First-principles data

Compound  Space group  Theory  Result
In$_{2}$Ti$_{3}$S$_{6}$  P$\bar{1}$  r2SCAN  ρλ along the worst axis 300 ×10⁻¹⁶ Ω m²
ZnGa$_{3}$Al$_{3}$  P6$_{3}$/m  r2SCAN  ρλ along the worst axis 6.66 ×10⁻¹⁶ Ω m²
ZrNbSn  I4/mmm  r2SCAN  ρλ along the worst axis 20.1 ×10⁻¹⁶ Ω m²
In$_{4}$Sn$_{5}$  C2/m  r2SCAN  ρλ along the worst axis 17.8 ×10⁻¹⁶ Ω m²
La4Y5Sc2  C2/m  r2SCAN  ρλ along the worst axis 37.8 ×10⁻¹⁶ Ω m²
YFeIrGe$_{2}$  I$\bar{4}$m2  r2SCAN  ρλ along the worst axis 27.1 ×10⁻¹⁶ Ω m²
Ti3Nb3Ge2Si  P-62m  r2SCAN  ρλ along the worst axis 41.5 ×10⁻¹⁶ Ω m²
HfGa$_{3}$Al$_{2}$  Cmmm  r2SCAN  ρλ along the worst axis 16.0 ×10⁻¹⁶ Ω m²
La3Sc2Zn3  Immm  r2SCAN  ρλ along the worst axis 59.1 ×10⁻¹⁶ Ω m²
Ba3Ni2Sb4  C2/m  r2SCAN+rVV10  ρλ along the worst axis 150 ×10⁻¹⁶ Ω m²
HfVMn$_{4}$  R3m  r2SCAN  ρλ along the worst axis 15.1 ×10⁻¹⁶ Ω m²; degree of spin polarization of the current 31 %
Y$_{6}$Rh$_{2}$Al  Immm  r2SCAN  ρλ along the worst axis 47.9 ×10⁻¹⁶ Ω m²